We ran r²SCAN on BaO₂ (space group Pnma) and found that its energy spacing of the two uppermost valence bands is 0.00 eV.
We ran r²SCAN on BaMgPd₂In₄ (space group Amm2) and found that its abs. cross section per particle volume (small sphere in water, 400–700 nm) is 18 μm²/μm³ and its abs. cross section per particle volume (small sphere in water, 700–1350 nm) is 4.3 μm²/μm³.
We ran r²SCAN on Ti₆MnCu (space group I4/mmm) and found that its Bader partial charge averaged over Ti sites is 0.47 e, its Bader partial charge averaged over Mn sites is -1.46 e and its Bader partial charge averaged over Cu sites is -1.36 e.
We ran r2SCAN+rVV10 shifted to the HSE06 gap on C₇H₁₀N₂O₂ (space group P-1) and found that its principal refractive index at 589 nm (57° from b) is 1.55, its principal refractive index at 589 nm (42° from b) is 1.69 and its refractive index at 589 nm at 32° to the c axis is 1.76.